First-principles data

Calculations on Pd3Si2 in R-3m (-1.2% biaxial strain in the (0001) plane) with PBEsol (remark: doubtful) yield a strain energy E_s of 3.510 meV/atom.